When a silicon vacancy with 2 added hydrogen atoms near the interface of Si4O5N2 on silicon(001) (1.0 angstroms inside the silicon from interface 1) is calculated with HSE06 (remark: one site in one model), the total spin magnetisation in charge state -1 is 1 μB and the largest Hirshfeld-projected spin on any one atom, an Si atom, charge state -1 is 0.43 μB. We ran r²SCAN on an O atom (bonded to 1 In and 2 Ga at 1.83 to 2.09 Å) in amorphous In-Ga-O with In:Ga = 3:1 (no defects, quench #7) (remark: such values missed their lab check; a learned potential made the glass) and found that its NQCC C_Q for ¹⁷O is 5.09 MHz and its EFG tensor asymmetry is 0.20.